At the r2SCAN+rVV10 level, an unsaturated bond on a Si atom bonded to three O atoms, close to the interface of SiO2 on Si0.75Ge0.25(001) strained to match Si (3.6 Å into the amorphous SiO2 from interface 2, total charge 0, reaction: Si-H + NH3 → Si-NH2 + H2) (remark: one path at one site in one model; not checked against measurements) shows a transition-state energy E_TS referenced to the isolated neutral passivated dangling bond and NH3(g) of 1.15 eV.